Within GGA-PBE, La2RuAlO6 [#87] (-0.5% biaxial strain in the (001) plane) is found to have a density of states within about 0.2 eV of the Fermi level of 0.429 states/eV per atom, a spin polarisation near the Fermi level of -89.24 % and a largest spin moment on one atom of 0.680 μB.

Within DFT-LDA, ZrWTe8 [#89] is found to have a density of states within about 0.2 eV of the Fermi level of 0.272 states/eV per atom.